* gaseous Mg(dmap), name: (1-dimethylamino-2-propoxo)magnesium: ωB97M-V//ωB97X-D3(BJ) (remark: not checked against measurements) adiabatic IP 5.73 eV